DFT results

1. NaKSe [F-43m, #216], Sb-on-Se substitution, 1 out of 8: DFT-r2SCAN substitution energy 3.19 eV
2. CuAu-I ordered InGaAs2 [P-4m2], Si substituting for Ga, 1 in 8: DFT-PBEsol (remark: doubtful) substitution energy 1.19 eV
3. cotunnite-type calcium hydride, Y-on-Ca substitution, 1 out of 8: MS2 (remark: doubtful: it includes the strain energy of another functional's geometry) substitution energy 0.59 eV
4. Al2W3Ti3C4 [P-3m1, #164], Ta-on-Ti substitution (3-fold site), 1 out of 12: DFT-r2SCAN (remark: doubtful: it includes the strain energy of another functional's geometry) substitution energy 1.02 eV
5. beta-molybdenum digermanide [I4/mmm, #139], Ti-on-Mo substitution, +1% biaxial strain in the (001) plane, 1/9 doping: optB88-vdW (remark: doubtful: it includes the strain energy of another functional's geometry) substitution energy -0.64 eV
6. spinel MgRh2O4 [Fd-3m], Sb substituting for Mg, 1 in 4: LAK (remark: doubtful: it includes the strain energy of another functional's geometry) substitution energy 5.82 eV
7. ZnReTaMg [F-43m, #216], vanadium-on-Re substitution, 1 out of 8: DFT-PBEsol substitution energy 1.10 eV
8. chalcopyrite Ga0.5Al0.5P, Zn-on-Al substitution, 1 out of 8: DFT-PBEsol substitution energy 1.38 eV
9. HfWSe2Te2 [P-6m2, #187], Bi-on-Te substitution, 1 out of 8: PBE+D3(BJ) substitution energy 0.45 eV
10. AlGaSbAs [R3m, #160], Si-on-Sb substitution, 1 out of 7: DFT-r2SCAN (remark: doubtful) substitution energy 0.81 eV
11. TaTi2LaO8 [I-4m2, #119], Sb-on-Ti substitution (site 1 of 2), 1 out of 6: DFT-PBE (remark: doubtful) substitution energy 6.90 eV
12. sodium bismuthide [Fm-3m, #225], Sb-on-Bi substitution, 1 out of 8: PBE+D3(BJ) (remark: doubtful: it includes the strain energy of another functional's geometry) substitution energy -0.17 eV
13. Mg2Cs2Br3I3 [P-6m2, #187], Ag-on-Mg substitution, 1 out of 6: DFT (LDA) (remark: doubtful: it includes the strain energy of another functional's geometry) substitution energy 3.76 eV
14. WTaS2Se2 [P-6m2, #187], Nb-on-Ta substitution, 1 out of 4: PBE+D3(BJ) substitution energy -0.16 eV
15. Cr2Rb3Cl9 [P63/mmc, #194], Ta-on-Cr substitution, 1 out of 4: PET-OMat-S (machine-learned potential) substitution energy 0.00 eV
16. chromium trioxide [Ama2, #40], Cl-on-O substitution (site 3 of 3), 1 out of 24: r2SCAN+rVV10 (remark: doubtful) substitution energy 1.79 eV
17. kesterite copper zinc germanium selenide, Al-on-Zn substitution, 1 out of 4: PBE+rVV10L (remark: doubtful: it includes the strain energy of another functional's geometry) substitution energy -0.08 eV
18. α-aluminum fluoride, Cd-on-Al substitution, 1 out of 8: SCAN (remark: doubtful: it includes the strain energy of another functional's geometry) substitution energy 10.19 eV
19. A15 niobium-germanium, Sb-on-Ge substitution, 1 out of 8: DFT-r2SCAN substitution energy -0.01 eV
20. Zn2CdO3 [P3m1, #156], Al-on-Cd substitution, 1 out of 4: PBE+D3 (remark: doubtful: it includes the strain energy of another functional's geometry) substitution energy -4.41 eV
21. TaTiCN [R3m, #160], Bi-on-Ti substitution, 1 out of 13: optB86b-vdW (remark: doubtful: it includes the strain energy of another functional's geometry) substitution energy 8.49 eV
22. PdPtSi [I-4m2, #119], Ni-on-Pt substitution, +3% biaxial strain in the (001) plane, 1/8 doping: SevenNet-0 (machine-learned potential) substitution energy 0.73 eV
23. W2MoGe2Si4 [Cm], Zn substituting for Si (next to 2 Ge, 3 Mo, 3 Si and 2 W), 1 in 12: DFT-r2SCAN (remark: doubtful: it includes the strain energy of another functional's geometry) substitution energy 0.97 eV
24. beta-tin nitride, Al-on-Sn substitution, 1 out of 12: DFT-PBEsol substitution energy -1.60 eV
25. Al4GaAs3Sb2 [Cm, #8], Si-on-Sb substitution (site 1 of 2), 1 out of 6: SCAN (remark: doubtful: it includes the strain energy of another functional's geometry) substitution energy 0.86 eV
26. Al3Co [Pm-3m, #221], Pb-on-Al substitution, 1 out of 24: DFT-PBEsol substitution energy 2.63 eV
27. orthorhombic lanthanum scandate [Pnma, #62], Sr-on-La substitution, 1 out of 8: r2SCAN+rVV10+SOC (remark: doubtful: it includes the strain energy of another functional's geometry) substitution energy 4.04 eV
28. AlGa2N3 [R3, #146], Si-on-Ga substitution (site 2 of 2), 1 out of 16: DFT-r2SCAN substitution energy 1.01 eV
29. RuCuAl3 [I4mm], Pb substituting for Al (next to 2 Al, 4 Cu and 4 Ru), 1 in 15: DFT-PBEsol (remark: doubtful: it includes the strain energy of another functional's geometry) substitution energy 2.58 eV
30. LiC6 [Cmmm, #65], Zn-on-Li substitution, 1 out of 4: DFT-PBEsol substitution energy 3.25 eV
31. Te6O11Br2 [Cmcm, #63], Al-on-Te substitution (3-fold site), 1 out of 12: PBE+D3(BJ) substitution energy -2.10 eV
32. Ga3AlO6 [Cm], In substituting for Ga (site 3 of 3), 1 in 9: DFT-PBEsol substitution energy 1.64 eV